DFT results

Task: estimate the MS2 result for SnGe2O6 (C2) (P1 ordering, 33% unlike pairs) (remark: doubtful: it includes the strain energy of another functional's geometry).
Answer: heat of formation -1.54 eV per atom

Q: What does r2SCAN give for MoWP3N (Cm)?
A: The heat of formation is -0.31 eV per atom.

Task: estimate the PBE result for NaAsSeTe (P3m1).
Answer: heat of formation -0.26 eV per atom

Task: estimate the PET-OMAD-S+D3(BJ) (machine-learned potential) result for ScGa5N6 (P3m1).
Answer: heat of formation -0.84 eV per atom

Task: estimate the MACE-MPA-0 (machine-learned potential) result for GaInSc2O6 (R3) (R3 ordering, 23% unlike pairs).
Answer: heat of formation -2.73 eV per atom

Task: estimate the PBE result for GaAlN2 (P3m1) (remark: doubtful: it includes the strain energy of another functional's geometry).
Answer: heat of formation -1.05 eV per atom

Task: estimate the SCAN result for silicon carbide (P-6m2) (remark: doubtful: it includes the strain energy of another functional's geometry).
Answer: heat of formation 1.10 eV per atom
Experiment gives SiC (phase not stated) a formation enthalpy of -65.3 kJ/mol, or -0.338 eV/atom (298 K, marked uncertain).

Q: What does revPBE give for Hf2SrBaO6 (Cmmm) (remark: doubtful: it includes the strain energy of another functional's geometry)?
A: The heat of formation is -3.13 eV per atom.